CoNi2Cu3Al6 [Cmmm] by GGA-PBEsol → near-Fermi-level density of states (DOS, window half-width ≈ 0.4 eV) 0.331 states/eV per atom, spin polarisation in the vicinity of the Fermi level -2.91 %, maximum local spin moment 0.213 Bohr magnetons
Al5 Mo2 Ni1 [P4/mmm], Re substitutional on Mo (next to 12 Al), substitution level 1/8 by MS-B86bl → near-Fermi-level density of states (DOS, window half-width ≈ 0.4 eV) 0.608 states/eV per atom
Al2 Sc3 Zn9 [C2/m] by SOGGA → near-Fermi-level density of states (DOS, window half-width ≈ 0.4 eV) 0.462 states/eV per atom
PtPd2Al [I4/mcm], Ag substituting for Pt, 1 in 8 by r2SCAN+rVV10 → near-Fermi-level density of states (DOS, window half-width ≈ 0.4 eV) 0.510 states/eV per atom
S2 Sn1 Te2 Zr1 [P3m1], In substitutional on Sn (next to 6 S), substitution level 1/8 by r2SCAN+rVV10 → near-Fermi-level density of states (DOS, window half-width ≈ 0.4 eV) 0.270 states/eV per atom
Pd2 Pt9 Sb1 [P4/mmm] by r2SCAN+D3(BJ)-ATM+SOC → near-Fermi-level density of states (DOS, window half-width ≈ 0.4 eV) 1.056 states/eV per atom
Pt7Sn [Fm-3m], In substituting for Sn, 1 in 4 by rev-vdW-DF2 → near-Fermi-level density of states (DOS, window half-width ≈ 0.4 eV) 1.010 states/eV per atom
Ag [Fm-3m], substitutional In, substitution level 1/27 by WC (remark: doubtful) → near-Fermi-level density of states (DOS, window half-width ≈ 0.4 eV) 0.317 states/eV per atom
MgScPd6 [P4/mmm], neutral Mg-on-Sc antisite, 32-atom cell by vdW-DF3-opt1 → near-Fermi-level density of states (DOS, window half-width ≈ 0.4 eV) 0.837 states/eV per atom
Cu2 Pd1 Zn3 [P4/mmm] by GGA-PBEsol → near-Fermi-level density of states (DOS, window half-width ≈ 0.4 eV) 0.299 states/eV per atom
Cu1 Mg1 Y1 [Pbcm], In substitutional on Mg, substitution level 1/8 by r²SCAN → near-Fermi-level density of states (DOS, window half-width ≈ 0.4 eV) 0.632 states/eV per atom
cubic perovskite BaNbO3 [Pm-3m], Al substitutional on Nb, substitution level 1/7 by HSE → near-Fermi-level density of states (DOS, window half-width ≈ 0.4 eV) 0.157 states/eV per atom
rock-salt HfC by MS-PBEl → near-Fermi-level density of states (DOS, window half-width ≈ 0.4 eV) 0.132 states/eV per atom
Heusler MnCo2Si [Fm-3m] by WC → near-Fermi-level density of states (DOS, window half-width ≈ 0.4 eV) 0.371 states/eV per atom, spin polarisation in the vicinity of the Fermi level 65.18 %, maximum local spin moment 2.843 Bohr magnetons [experiment: ordered moment 3.6 μB (L21, for Mn)]
NbMoNi2Al4 [P-4m2], neutral Mo vacancy, 32-atom cell by OFR2 → near-Fermi-level density of states (DOS, window half-width ≈ 0.4 eV) 0.822 states/eV per atom
Au1 Zn5 [P-62m] by MS2 → near-Fermi-level density of states (DOS, window half-width ≈ 0.4 eV) 0.173 states/eV per atom
Au2 In1 Ni2 [C2/c] by WC → near-Fermi-level density of states (DOS, window half-width ≈ 0.4 eV) 0.673 states/eV per atom
Mo1 Ru5 [P-6m2], Ni substitutional on Ru (site 4 of 6), Ni doping level: 3.33% by GGA-PBEsol → near-Fermi-level density of states (DOS, window half-width ≈ 0.4 eV) 0.907 states/eV per atom
Mg4Pd3In [P4/mmm], Sn substituting for Mg, 1 in 16 by HISS → near-Fermi-level density of states (DOS, window half-width ≈ 0.4 eV) 0.272 states/eV per atom
Cr1 Pd3 Pt12 [P4/mmm], Fe substitutional on Pt (site 2 of 5), Fe doping level: 4.17% by GGA-PBEsol (remark: doubtful) → near-Fermi-level density of states (DOS, window half-width ≈ 0.4 eV) 1.323 states/eV per atom
Mo1 Nb2 Se2 Te4 [P3m1], S substitutional on Se (site 1 of 2), substitution level 1/8 by rVV10 (remark: doubtful: the cells may differ in a second way, such as a distortion that only some of them made, so their differences needn't come from the stated change) → near-Fermi-level density of states (DOS, window half-width ≈ 0.4 eV) 0.678 states/eV per atom
In1 Mg3 Rh3 [R-3m], Cu substitutional on Rh, substitution level 1/12 by r2SCAN+D3(BJ)+SOC → near-Fermi-level density of states (DOS, window half-width ≈ 0.4 eV) 0.275 states/eV per atom
Ag1 Au6 Mg1 [P-6m2], Cd substitutional on Au (site 2 of 2), substitution level 1/18 by r²SCAN (remark: doubtful) → near-Fermi-level density of states (DOS, window half-width ≈ 0.4 eV) 0.308 states/eV per atom
Zr5Si4 [P63/mcm], Ge substituting for Si (13-fold site), 1 in 16 by vdW-DF-cx → near-Fermi-level density of states (DOS, window half-width ≈ 0.4 eV) 0.526 states/eV per atom
ordered Sr0.25Ca0.75Ag2 [C2] by optPBE-vdW → near-Fermi-level density of states (DOS, window half-width ≈ 0.4 eV) 0.398 states/eV per atom
Hf5 N6 Ti1 [P-6m2] by GGA-PBEsol → near-Fermi-level density of states (DOS, window half-width ≈ 0.4 eV) 0.250 states/eV per atom
Co5 Fe2 Pd5 [C2/m] by HSE (remark: doubtful: the cells may be in different spin or electronic states, so their differences needn't come from the stated change) → near-Fermi-level density of states (DOS, window half-width ≈ 0.4 eV) 0.343 states/eV per atom, spin polarisation in the vicinity of the Fermi level -42.28 %
Co1 Pt1 Si1 [F-43m], neutral antisite Si on the Pt sublattice, 24-atom simulation cell by LDA → near-Fermi-level density of states (DOS, window half-width ≈ 0.4 eV) 0.433 states/eV per atom
CrAl7 [Fm-3m], neutral He interstitial, 32-atom cell by GGA-PBEsol → near-Fermi-level density of states (DOS, window half-width ≈ 0.4 eV) 0.484 states/eV per atom, spin polarisation in the vicinity of the Fermi level 1.11 %, total magnetization of the cell 6.691 Bohr magnetons, maximum local spin moment 2.637 Bohr magnetons
As2 Pd8 Pt1 [P-1], neutral vacancy on the Pd sublattice (next to 3 As, 8 Pd and 2 Pt), 33-atom simulation cell by r2SCAN+D3(BJ) → near-Fermi-level density of states (DOS, window half-width ≈ 0.4 eV) 0.649 states/eV per atom
Al4 Au1 Ba2 Pd1 [Amm2], neutral vacancy on the Ba sublattice (19-fold site), 32-atom simulation cell by GGA-PBEsol → near-Fermi-level density of states (DOS, window half-width ≈ 0.4 eV) 0.512 states/eV per atom
Cu1 Mg1 S4 Sn1 [Imma] by HSE12 → near-Fermi-level density of states (DOS, window half-width ≈ 0.4 eV) 0.519 states/eV per atom